A Ca dopant on a Ba site in tetragonal Ba2IrO4 in I4/mmm, tetragonal (1/10 substitution) was studied in r2SCAN+SOC (remark: doubtful: it includes the strain energy of another functional's geometry), where its substitution energy equals 0.2 eV.